First-principles data

a (010)-oriented Cd4(NO3)F7 surface [Pcca, No. 54] was studied in HSE06, as a correction to r²SCAN+rVV10, where its HSE06 ionisation potential (IP) equals 9.52 eV and its HSE06 electron affinity of the most stable surface equals 5.98 eV.

Within HSE06, as a correction to r²SCAN+rVV10, a (010)-oriented MgUO2Cl4 surface [C2/m, No. 12] is found to have a HSE06 ionisation potential (IP) of 9.03 eV.

Within HSE06, as a correction to r²SCAN+rVV10, a (001)-oriented NiMnF8 surface [Pmmn, No. 59] is found to have a HSE06 ionisation potential (IP) of 11.70 eV and a HSE06 electron affinity of the most stable surface of 8.76 eV.

a (001)-oriented CsKLiCuTe2 surface [P-4m2, No. 115] was studied in HSE06, as a correction to r²SCAN+rVV10, where its HSE06 ionisation potential (IP) equals 1.69 eV and its HSE06 electron affinity of the most stable surface equals -0.24 eV.

Within HSE06, as a correction to r²SCAN, a (100)-oriented Na2GeSeS2 surface [Cmc21, No. 36] (against: water) is found to have a HSE06 ionisation potential (IP) of 5.50 eV and an EA (HSE06) of 2.32 eV.

a (0001)-oriented Sc2Cr2GeO11 surface [R-3, No. 148] was studied in HSE06, as a correction to r²SCAN+rVV10, where its HSE06 ionisation potential (IP) equals 9.98 eV and its HSE06 electron affinity of the most stable surface equals 6.82 eV.

a (210)-oriented YHfTaO6 surface [Pna21, No. 33] (against: SiC) was studied in HSE06, as a correction to r²SCAN (remark: about 0.8 eV more on a face of like energy), where its HSE06 ionisation potential (IP) equals 7.42 eV and its EA (HSE06) equals 1.37 eV.

Within HSE06, as a correction to r²SCAN+rVV10, a (010)-oriented Zn3TeO4F4 surface [P2/c, No. 13] (remark: about 0.3 eV more on a face of like energy) is found to have a HSE06 ionisation potential (IP) of 8.85 eV and an EA (HSE06) of 5.37 eV.

a (010)-oriented GaTi2VO8 surface [P2/c, No. 13] was studied in HSE06, as a correction to r²SCAN+rVV10, where its HSE06 ionisation potential (IP) equals 8.87 eV.

a (001)-oriented TlNbF8 surface [P-1, No. 2] was studied in HSE06, with the vacuum from r²SCAN+rVV10, where its HSE06 ionisation potential (IP) equals 11.38 eV and its HSE06 electron affinity of the most stable surface equals 6.82 eV.

Within HSE06, as a correction to r²SCAN+rVV10, a (001)-oriented AuAlF8 surface [P-1, No. 2] is found to have a HSE06 ionisation potential (IP) of 11.31 eV and an EA (HSE06) of 7.73 eV.

a (01-12)-oriented Li4Ho3ScTe8 surface [R-3m, No. 166] was studied in HSE06, as a correction to r²SCAN+rVV10 (remark: 4f levels left out), where its HSE06 ionisation potential (IP) equals 5.03 eV and its EA (HSE06) equals 3.67 eV.

a (100)-oriented Cs3Li2CuSeS2 surface [P21/m, No. 11] was studied in HSE06, as a correction to r²SCAN+rVV10, where its HSE06 ionisation potential (IP) equals 2.83 eV and its HSE06 electron affinity of the most stable surface equals -0.31 eV.

Within HSE06, as a correction to r²SCAN+rVV10, a (0001)-oriented GaCl2F surface [P63/m, No. 176] (against: GaAs) is found to have a HSE06 ionisation potential (IP) of 9.12 eV and an EA (HSE06) of 3.76 eV.

Within HSE06, as a correction to r²SCAN, a (110)-oriented monoclinic lanthanum phosphate surface (against: GaN) is found to have a HSE06 ionisation potential (IP) of 8.27 eV and an EA (HSE06) of 0.78 eV.

a (001)-oriented LiMgSn2Ta3WO16 surface [P-421m, No. 113] was studied in HSE06, as a correction to r²SCAN, where its HSE06 ionisation potential (IP) equals 7.67 eV and its EA (HSE06) equals 3.18 eV.

Within HSE06, as a correction to r²SCAN+rVV10, a (0001)-oriented IrB6O12 surface [R-3, No. 148] is found to have a HSE06 ionisation potential (IP) of 8.43 eV and a HSE06 electron affinity of the most stable surface of 6.25 eV.

a (0001)-oriented GaSn3I5BrCl3 surface [P-3, No. 147] was studied in HSE06, as a correction to r²SCAN+rVV10, where its HSE06 ionisation potential (IP) equals 7.50 eV.

a (011)-oriented MnSnO4 surface [P21/c, No. 14] was studied in HSE06, as a correction to r²SCAN+rVV10, where its HSE06 ionisation potential (IP) equals 8.65 eV and its HSE06 electron affinity of the most stable surface equals 6.03 eV.

The (102) surface of LiBaTeF [P4/nmm] (against: InP) was studied in HSE06, as a correction to r²SCAN+rVV10, where its HSE06 ionisation potential (IP) equals 4.76 eV and its EA (HSE06) equals 1.38 eV.

a (22-3)-oriented Mg3CdTeSe3 surface [Cm, No. 8] (against: water) was studied in HSE06, as a correction to r²SCAN+rVV10, where its HSE06 ionisation potential (IP) equals 6.52 eV and its EA (HSE06) equals 3.70 eV.

Within HSE06, as a correction to r²SCAN+rVV10, a (010)-oriented LiCuSiS3 surface [Cc, No. 9] (against: water) (remark: a learned potential puts a cut that couldn't be used 0.08 J/m² lower) is found to have a HSE06 ionisation potential (IP) of 6.08 eV and an EA (HSE06) of 2.92 eV.

The (010) face of strontium metaniobate (SrNb2O6) [Pbcn, No. 60] (against: SiC) was studied in HSE06, as a correction to r²SCAN, where its HSE06 ionisation potential (IP) equals 8.42 eV and its EA (HSE06) equals 2.94 eV.

Within HSE06, as a correction to r²SCAN, a (20-1)-oriented Cs2RbPb4CuF12 surface [C2/m, No. 12] (remark: about 0.4 eV less on a face of like energy; a learned potential puts a cut that couldn't be used 0.18 J/m² lower) is found to have a HSE06 ionisation potential (IP) of 5.56 eV and an EA (HSE06) of 1.63 eV.